First-principles data

r²SCAN run on Ga/F co-substituted tetragonal ZrO2 of space group P42/nmc, with Ga on 3.12% of cation sites and F on 1.56% of anion sites, cell and ions relaxed to zero stress, single Zr31GaO63F SQS cell (remark: the same calculation in r2SCAN+rVV10 missed its lab check) finished: orientationally averaged static dielectric constant, clamped cell = 55.4, lowest principal low-frequency permittivity at constant strain, electronic plus ionic = 17.9, intermediate principal low-frequency dielectric constant at constant strain, ionic plus electronic = 72.0, maximum principal value of the clamped static dielectric tensor (constant strain) = 76.4
PBEsol + a wind-force scattering model run on W5Si3 (I4/mcm), vacancy-mediated W self-diffusion jump, 2.47 Å hop between symmetry-equivalent W sites (Wyckoff 4b), jump vector (0, 0, -0.5) in fractional coordinates (remark: the same calculation in r2SCAN missed its lab check; its sign is often wrong in transition metals) finished: electromigration wind-force coefficient K, Z*_wind × ρ, with j parallel to the jump vector (negative = force in the direction of electron flow) = -174 uOhm cm
LAK on r2SCAN geometries run on InGaZnO4 (amorphous, low density, 5.24 g/cm³), O atom (bonded to 2 Ga and 1 Zn; 2.91 Å from the defect) at an O vacancy (charge 0; the missing O was bonded to 2 Ga and 1 Zn; nearest metals Ga at 1.5 Å, Ga at 1.6 Å, Zn at 1.9 Å, Zn at 3.1 Å and Ga at 3.7 Å) (remark: such values missed their lab check; a learned potential made the glass) finished: ¹⁷O NMR quadrupolar coupling parameter C_Q = 5.09 MHz
r2SCAN+rVV10 run on fluorinated anatase TiO2(101) surface bearing 10.3 F per nm², top Ti atom (originally bonded to 4 O and 2 F) carrying 1 CH3 (the surface has 1 F fewer), surface area of 1.16 nm² per cell (remark: a state may be metastable) finished: Bader charge of the Ti atom = 2.25 e, sum of the Bader charges of the ligands = -0.29 e, outward displacement of the Ti atom = -0.02 Å, shortest titanium–surface bond length = 1.93 Å, no. of Ti-surface bonds left = 5
transition-state theory on optB88-vdW//r2SCAN+rVV10 run on bare W(110), reaction HfCp2Cl2 → Hf(C5H5)2Cl* + Cl* (HfCp2Cl2 = dichlorobis(cyclopentadienyl)hafnium) at a full inhibitor layer of acetic acid (bound by AcOH → C2H3O2* + ½ H2; 7.4 per nm²), 1.48 nm² cell, gas at 10 Pa (remark: not checked against measurements; from a constrained structure, not a true saddle; the final products' energy is unknown; with estimated vibrations) finished: log10 of the net turnover frequency in s⁻¹ at 150 °C, neglecting competing reactions = -68.3, log10 of the net turnover frequency in s⁻¹ at 250 °C, neglecting competing reactions = -55.6, log10 of the net turnover frequency in s⁻¹ at 350 °C, neglecting competing reactions = -47.0
RPBE//r2SCAN+rVV10 run on Br-terminated Si(100)-(2×1), one Br per dimer atom, etch step Br2(g) → Br (near the surface, with no covalent bond to it) + Br (on its neighbour Si), with none of the surface's bonds parted, where Br isn't free, but shares its unpaired electron with Br, 2.9 Å away (the first reaction of Br2 near the Si-Si back bond of (*Si)2(*SiBr)SiBr), surface area of 1.18 nm² per cell (remark: not checked against measurements; a structure isn't fully relaxed) finished: energy change from the separated reactants to the product = 2.19 eV
r²SCAN run on a-InGaZnO (In:Ga:Zn = 2:2:1), Zn atom (bonded to 5 O; 2.55 Å from the defect) at interstitial H (charge +1; as a hydroxyl; nearest metals Ga at 2.4 Å, Zn at 2.5 Å, Ga at 2.5 Å, Ga at 2.8 Å and In at 2.9 Å) (remark: not checked against measurements; a learned potential made the glass; includes a lasting rearrangement of the glass; without the cell's charged background, about 0.2 eV higher per unit of positive charge; with the core hole its sign may differ) finished: initial-state ΔBE(Zn 1s) vs. the Zn mean in the defect-free film = -0.24 eV, defect-induced initial-state shift in the Zn 1s binding energy of the same atom = -0.06 eV
harmonic transition-state theory on RPBE//rev-vdW-DF2 run on the reaction HCO* → CO* + H* on Rh(111) precovered with 6.0 CO per nm², 1.01 nm² cell finished: log10 of the forward rate constant in s⁻¹ at 200 °C = 9.1, log10 of the forward rate constant in s⁻¹ at 300 °C = 9.9, log10 of the forward rate constant in s⁻¹ at 400 °C = 10.4, log10 of the reverse rate constant in s⁻¹ at 300 °C, per site at unit coverages = -0.8
r²SCAN run on a-InGaZnO (In:Ga:Zn = 5:1:3), Zn atom (bonded to 4 O at 1.87 to 2.00 Å), quenched, defect-free, sample ID 2 (remark: such values missed their lab check; a learned potential made the glass) finished: C_Q(⁶⁷Zn) = -21.9 MHz, quadrupolar asymmetry = 0.43
r2SCAN+rVV10 run on amorphous SiO2 with 4.1 OH per nm², band of the bend of CH bonded to two C (the 4th highest in wavenumber of 6 such; 2 modes per cell) at the reacting site after the step O-H* + SiPh(OMe)3 → O-SiPh(OMe)2* + MeOH, 1.5 nm² cell (remark: such values missed their lab check in r2SCAN+rVV10; one small patch, and a learned potential made the glass; the product may have lower forms) finished: lower end of the band's harmonic frequency range = 998 cm-1, highest harmonic frequency in the band = 1026 cm-1
LAK on r2SCAN geometries run on amorphous InGaO_x (In/Ga = 1/5), O atom (bonded to 1 In and 2 Ga at 1.83 to 2.14 Å), quenched, defect-free, sample ID 2 (remark: such values missed their lab check; a learned potential made the glass) finished: ¹⁷O NMR quadrupolar coupling parameter C_Q = 5.20 MHz
RPBE on rescaled r2SCAN geometries run on TiSi2 (Fddd), freestanding 1.7 nm thick membrane with (001) surface orientation, made, a shortest and c longest, 8 atomic planes, 5.1 ordered N adatoms per nm² on the top side, I ∥ [100] at 300 K (remark: not checked against measurements; functionals differ widely on its moments) finished: Sharvin conductance per unit width with EF shifted by -0.2 eV = 10.9 G₀/nm, Sharvin conductance per unit width with EF shifted by -0.1 eV = 10.9 G₀/nm, Sharvin conductance per unit width with EF shifted by +0.1 eV = 10.8 G₀/nm, Sharvin conductance per unit width with EF shifted by +0.2 eV = 11.6 G₀/nm
transition-state theory on HSE06-D3(BJ)//r2SCAN+rVV10 run on a-Al2O3 with a surface OH coverage of 7.2 per nm², reaction O-[C2H5]* + MoO2Cl2 → O-MoOCl2(O[C2H5])* at a full inhibitor layer of iodoethane (bound by EtI + H* → C2H5* + HI; 4.5 per nm²), less one molecule per cell,, lateral cell area 1.11 nm², under 10 Pa of gas (remark: not checked against measurements; one patch of a glass that a learned potential made; the slab has a lower form; with estimated vibrations) finished: log10 of the first-order rate constant for reaction of the adsorbed species, in s⁻¹, at 400 °C = -8.7
r²SCAN run on a-InGaZnO (In:Ga:Zn = 5:1:6), O atom (bonded to 2 In and 2 Zn; 3.06 Å from the defect) at an O vacancy holding one H (charge +1; as H on metal; the missing O was bonded to 2 In and 2 Zn; nearest metals Zn at 2.0 Å, In at 2.3 Å, Zn at 2.4 Å, In at 2.5 Å and Zn at 2.9 Å) (remark: such values missed their lab check; a learned potential made the glass) finished: ¹⁷O NMR quadrupolar coupling parameter C_Q = -3.22 MHz, quadrupolar asymmetry = 0.46
r2SCAN+rVV10 run on BuOH adsorbed on β-Si3N4(0001) with 6.0 NH2 and 6.0 NH per nm², coverage 0.67 per nm², intact (remark: not checked against measurements) finished: energy of adsorption, negative when adsorption is favorable = -0.71 eV
r2SCAN+rVV10 run on SiO2 glass with six Si atoms per OH group (represented by Si36O75H6), reaction Si-O + H2O → Si-OH + H-O of one molecule with one Si-O bond, initial state with the molecule next to one 1.64 Å bond chosen for a low-lying TS, where the attacked Si has 4 O neighbors and the leaving O has 2 Si, at 120° to that bond (remark: the glass is a bond-switching model) finished: Si(attacked)–O(leaving) distance = 1.65 Å, Si–O_mol distance at the attacked Si = 4.66 Å, distance d(O–H) between the molecule's O and the H being transferred = 0.97 Å, distance between the leaving O and the transferred H = 3.33 Å
rev-vdW-DF2 run on subsurface interstitial F under the Cu(111) surface, the most weakly bound atom of an adsorbed layer of 9.9 F atoms/nm² (5 per cell), with the others left on the surface, most stable site 2.15 to 4.3 Å deep (remark: a host atom moved far off its site; metastable, as a structure with a displaced host atom lies lower) finished: wavenumber ν̃ of the lowest of three localised fluorine vibrations in a static lattice = 173 cm-1, F vibrational frequency (second highest of three modes, frozen lattice) = 204 cm-1, frequency ν of the stiffest of the three localized F modes with the host held fixed = 336 cm-1
optB88-vdW//r2SCAN+rVV10 run on TiN(100) (clean surface), reaction Mo(PhEt)2 → Mo(PhEt)* + PhEt* (Mo(PhEt)2 = bis(ethylbenzene)molybdenum) at a full inhibitor layer of trimethoxy(propyl)silane (bound by Si(nPr)(OMe)3 → SiC5H13O2* + CH3O*; 1.7 per nm²), less one molecule per cell,, A = 1.78 nm² per cell (remark: not checked against measurements; its electronic state is in doubt) finished: reaction energy from the separated reactants to the adsorbed products = -1.32 eV
r2SCAN+rVV10 run on bare amorphous HfO2, reaction MoO2Cl2 → MoO2Cl* + Cl* (dissociative adsorption), 1.19 nm² cell (remark: this method missed its lab check on barriers; a lower path may exist; no saddle was found; one patch of a glass that a learned potential made) finished: activation barrier (from the start of the path) = 0.00 eV
r2SCAN+rVV10 run on α-PbO2-type TiO2 with 2 Bi for Ti and 1 O vacancy in 12 formula units, lowest arrangement found, stress-free (remark: this method missed its lab check; the rutile cell is partly reconstructed; the rutile cell can't hold a distortion that may lower it; the α-PbO2-type cell is partly reconstructed; these methods wrongly put other TiO2 phases below rutile; the α-PbO2-type cell's phonons weren't tested) finished: ΔE vs. rutile = -119.2 meV per formula unit
rev-vdW-DF2 run on Mo(CH2CHCH2)(CO)2 adsorbed on the Mo (321) facet finished: q_Bader(ads) = -2.82 e, adsorption-induced work function shift Δφ for a surface area of 1.11 nm² per adsorbate = -0.15 eV, wavenumber of the stiffest harmonic adsorbate mode = 3062 cm-1
r2SCAN + SOC run on Sc5Ge3 (P63/mcm), r2SCAN structure finished: ⟨vF⟩ = 2.11 ×10⁵ m/s
r2SCAN+rVV10 run on Ge(100)-(2×1), with one H on each dimer atom, reaction Ge-H* + SiH4 → Ge-SiH3* + H2, 1.28 nm² cell (remark: other bonds change too) finished: H-H separation at the saddle point (bond formed in the reaction) = 0.83 Å, dTS(Si–Ge) of the bond formed in the reaction = 3.78 Å, dTS(Ge–H) of the bond cleaved in the reaction = 2.19 Å, dTS(Si–H) of the bond cleaved in the reaction = 1.93 Å, lower bound for the imaginary normal-mode frequency of the first-order saddle point = 398 cm-1, ZPE correction to ETS (reference: separated reactants) = 0.02 eV
r2SCAN+rVV10//PBE0-D3(BJ) run on gas-phase reaction SiH3OH → SiH2O + H2 (remark: the same calculation in ωB97M-V missed its lab check on main-group barriers) finished: activation enthalpy at 298 K (one step) = 253.3 kJ mol⁻¹